| Crystal | Space group | System | Theory | Calculated smallest direct gap [eV] |
|---|---|---|---|---|
| rhombohedral elemental sulfur | #148 | +2.25% (0001) biaxial strain | DFT (LDA) | 1.690 |
| Cd₂Al₂S₄Se | #164 | - | PBEsol+D3(BJ) | 0.468 |